{"formula": "C₈H₈Cu₃I₃N₆S", "sg": "P-1", "xc": "HSE06", "calculated 1L band gap [eV]": 3.21}
{"formula": "Ni₄GeSi₃", "sg": "P2₁/m", "case": "(001)-oriented surface, outermost layer Si, subsurface Ni, Ni, Si and Si", "xc": "r²SCAN", "electron work function [eV]": 4.50}
{"formula": "Cs3AsS4", "sg": "Pnma", "case": "N on S's site, site 4c at 0.21 0.25 0.75, in the growth that favours it most", "xc": "r²SCAN+rVV10 with HSE06 band edges", "formation energy at the VBM for charge state +2 [eV]": 1.72, "formation energy at the VBM for charge state +1 [eV]": 1.96, "formation energy at the VBM for charge state 0 [eV]": 3.06, "formation energy at the VBM for charge state -1 [eV]": 5.12}
{"formula": "Rb₂Cu(H₂P₂O₇)₂·2H₂O", "sg": "P-1", "case": "(010)-oriented surface, outermost layer a half layer of O, subsurface H", "xc": "r²SCAN", "calculated band gap at the surface [eV]": 1.47}
{"formula": "orthorhombic yttrium tungstate", "sg": "Pbcn", "case": "Zr_{Y} center", "xc": "HSE06", "(+1/0) thermodynamic transition level above the valence band edge [eV]": 5.22, "(+1/0) thermodynamic transition level below the conduction band edge [eV]": 0.93, "(0/-1) thermodynamic transition level above the valence band edge [eV]": 5.95, "(0/-1) thermodynamic transition level below the conduction band edge [eV]": 0.21}
{"formula": "zinc orthostannate (Zn₂SnO₄)", "sg": "Cmmm", "case": "Oᵢ center", "xc": "r²SCAN with HSE06 band edges", "remark": "further charges may be stable", "photoluminescence linewidth at 300 K for recombination of a valence-band hole with the defect in charge state -2 [eV]": 0.52}
{"formula": "Ti4SiN2", "sg": "Cmcm", "case": "(100) surface, ending in Ti4SiN2 over Ti4SiN2", "xc": "r²SCAN", "specific surface energy [J/m^2]": 2.47}
{"formula": "orthorhombic calcium zirconate", "sg": "Pnma", "case": "Nb_{Zr} center", "xc": "HSE06", "(+1/0) thermodynamic transition level above the valence band edge [eV]": 4.32, "(+1/0) thermodynamic transition level below the conduction band edge [eV]": 1.34, "(0/-1) thermodynamic transition level above the valence band edge [eV]": 4.82, "(0/-1) thermodynamic transition level below the conduction band edge [eV]": 0.84, "(-1/-2) thermodynamic transition level above the valence band edge [eV]": 5.46, "(-1/-2) thermodynamic transition level below the conduction band edge [eV]": 0.20}
{"formula": "magnesium manganite (MgMn₂O₄)", "sg": "Cm", "case": "(110)-oriented surface, outermost layer a half layer of Mn, subsurface Mg, from the bulk band edges", "xc": "r²SCAN+U", "electron affinity χ [eV]": 2.88}
{"formula": "CuPt-ordered GaAlAs2", "sg": "R3m", "case": "(11-20) surface, ending in GaAlAs2 over GaAlAs2, from the bulk band edges", "xc": "HSE06", "electron affinity χ [eV]": 3.81}
{"formula": "tritin tetroxide (Sn₃O₄)", "sg": "P4₂/mbc", "case": "Hᵢ center", "xc": "HSE06", "(+1/-1) thermodynamic transition level above the valence band edge [eV]": 1.75, "(+1/-1) thermodynamic transition level below the conduction band edge [eV]": 0.61}
{"formula": "RbBSe3", "sg": "P21/c", "case": "Cl on Se's site, site 4e at 0.04 0.69 0.86", "xc": "r²SCAN+rVV10 with HSE06 band edges", "no. of unpaired electrons for defect charge +1": 0.00, "no. of unpaired electrons for defect charge 0": 1, "no. of unpaired electrons for defect charge -1": 0.00}
{"formula": "La6Si7Br3", "sg": "Pmmn", "case": "(011) surface, ending in Br over Si", "xc": "r²SCAN", "change in distance of the outermost Br atoms from the slab midplane on relaxation [Å]": -0.28}
{"formula": "Ag₃P₁₁", "sg": "Cm", "case": "Se_{P} center, Wyckoff site 2a, (x, y, z) = (0.81, 0, 0.04), atomic chemical potentials minimizing the defect formation energy", "xc": "r²SCAN with HSE06 band edges", "energy of defect formation with the Fermi level at the gap centre [eV]": 0.86}
{"formula": "CdZn₃Se₄", "sg": "Amm2", "case": "(001)-oriented surface, outermost layer a half layer of Zn, subsurface 2 Se, from the bulk band edges", "xc": "r²SCAN+rVV10", "electron affinity χ [eV]": 4.05}
{"formula": "baddeleyite-type hafnia", "case": "S_{O} center, 4e site (0.43, 0.17, 0.66)", "xc": "r²SCAN with HSE06 band edges", "remark": "further charges may be stable", "(+4/+2) thermodynamic transition level above the valence band edge [eV]": 1.38, "(+4/+2) thermodynamic transition level below the conduction band edge [eV]": 4.31, "(+2/0) thermodynamic transition level above the valence band edge [eV]": 1.91, "(+2/0) thermodynamic transition level below the conduction band edge [eV]": 3.78, "(0/-2) thermodynamic transition level above the valence band edge [eV]": 5.49, "(0/-2) thermodynamic transition level below the conduction band edge [eV]": 0.20}
{"formula": "yttrium oxytelluride (Y₂O₂Te)", "sg": "I4/mmm", "case": "Cl_{O} center, at the chemical potential limit most favorable to the defect", "xc": "r²SCAN with HSE06 band edges", "energy of defect formation with the Fermi level at the gap centre [eV]": 1.21}
{"formula": "Y₄HfN₅", "sg": "I4", "case": "(101)-oriented surface, outermost layer N, subsurface Y and N and, on the other side, outermost layer Y, subsurface N, Y, N and Hf", "xc": "r²SCAN", "averaged surface energy E_surf [J/m^2]": 2.01, "average tensile surface stress (τ_11 + τ_22)/2 [N/m]": 0.3}
{"formula": "Sr2GaTaO6", "sg": "I4/m", "case": "(001) surface, ending in GaTaO4 over Sr2O2, from the bulk band edges", "xc": "r²SCAN", "electron affinity χ [eV]": 1.87}
{"formula": "AgMgF₃", "sg": "R-3c", "case": "(10-14)-oriented surface, outermost layer F, subsurface AgMgF, from the bulk band edges", "xc": "r²SCAN", "VBM depth below vacuum [eV]": 7.04}
{"formula": "Y₄Co₂InGe₄", "sg": "C2/m", "case": "(100)-oriented surface, outermost layer a half layer of In, subsurface Ge", "xc": "r²SCAN", "electron work function [eV]": 3.95}
{"formula": "CaMgSe₂", "sg": "R-3m", "case": "Mgᵢ center", "xc": "r²SCAN with HSE06 band edges", "remark": "further charges may be stable", "photoluminescence linewidth at 300 K for recombination of a valence-band hole with the defect in charge state +1 [eV]": 0.59}
{"formula": "Fe₃S", "sg": "I-4", "case": "(110)-oriented surface, outermost layer 2 Fe, subsurface S", "xc": "r²SCAN", "electron work function [eV]": 4.61}
{"formula": "4H-SiC", "sg": "P63mc", "case": "B on C's site next to Be on Si's site", "xc": "HSE06", "remark": "B_C–Be_Si(+3) can rearrange into a lower defect; B_C–Be_Si can rearrange into a lower defect", "pairing energy for Fermi energy at the valence band edge (isolated defects minus complex) [eV]": 3.37}